First-principles data

Task: estimate the HSE06 result for RbInSe in Cmcm (+2% uniaxial strain along [010]) (remark: doubtful: the run may have ended in a false, metastable or unconverged electronic or spin state).
Answer: computed electronic band gap 0.39 eV

Q: What does r2SCAN+SOC give for TlGa$_{2}$AlAs$_{4}$ in I$\bar{4}$2m?
A: The harmonic mean of the directional hole effective masses is 0.088 mₑ.

Task: estimate the BLYP result for CuO in P4$_{2}$/mmc.
Answer: mean density of states in a window of roughly ±0.2 eV centred on E$_{F}$ 0.571 states/eV per atom and Fermi velocity averaged over the Fermi surface 2.860 10⁵ m/s

Task: estimate the HSE06 result for Pt$_{2}$Pd$_{3}$Li in P4/mmm.
Answer: cell volume per atom 14.4 Å^3/atom

Task: estimate the PET-MAD-S 1.6 (machine-learned potential) result for RbNaS in P4/nmm (-0.5% uniaxial strain along [001]).
Answer: mean κ$_{lat}$ (T = 300 K) 1.883 W/m·K, κ$_{L}$ perpendicular to c at room temperature 2.094 W/m·K, c-axis lattice thermal conductivity at room temperature 1.459 W/m·K and lattice thermal conductivity (κ$_{xx}$ + κ$_{yy}$ + κ$_{zz}$)/3 at room temperature with one isotope per element 1.888 W/m·K

Q: What does r2SCAN+D4 give for ordered BaS$_{0.25}$Se$_{0.75}$ in R$\bar{3}$m?
A: The E$_{form}$ is -2.41 eV per atom.

Task: estimate the HSE06 result for ZnSiPAs in Cc.
Answer: computed electronic band gap 1.82 eV

Task: estimate the PBEsol result for BaGa2Po4 in I422.
Answer: E$_{form}$ -0.54 eV per atom

Q: What does MACE-MPA-0 (machine-learned potential) give for TlCdAsCl$_{6}$ in P312?
A: The compression modulus is 15 GPa.

Task: estimate the PBEsol result for Li2ZnSnS4 in I-42m (remark: doubtful).
Answer: harmonic mean of the directional hole effective masses 0.571 mₑ

Task: estimate the r2SCAN result for Mg2Y6Ga3Si in I4mm (remark: without LO-TO splitting).
Answer: highest optical phonon frequency at Γ 239 cm^-1

Q: What does r2SCAN give for ZrNiCuSi$_{2}$ in I$\bar{4}$m2?
A: The a is 3.739 Å, the c lattice constant is 9.913 Å, the D$_{calc}$ is 6.461 g/cm^3, the average nearest-neighbor distance is 2.409 Å, the shortest Si–neighbor distance in the first coordination shell is 2.290 Å and the maximum first-shell Si–neighbour separation r$_{max}$ is 2.311 Å.

Experimentally, Cu2SnS3 (phase not stated) has a formation enthalpy of -263.79 kJ/mol (298 K, from measured reaction enthalpy plus reference data).
Q: What does HSE06 give for Cu$_{2}$SnS$_{3}$ in Imm2 (remark: doubtful: it includes the strain energy of another functional's geometry)?
A: The E$_{form}$ is -0.43 eV per atom.

Q: What does PET-OMat-S+D3(BJ) (machine-learned potential) give for CsK3Ag2Sb2 in Pm?
A: The transverse elastic wave velocity in the polycrystal is 1.323 km s⁻¹ and the θ$_{D}$ from elastic constants is 134.6 K.

Q: What does PBEsol give for NiN in F-43m?
A: The compression modulus is 238 GPa.

Task: estimate the optB88-vdW result for Lu2PbCl2 in R-3m (remark: without LO-TO splitting).
Answer: highest optical phonon frequency at Γ 203 cm^-1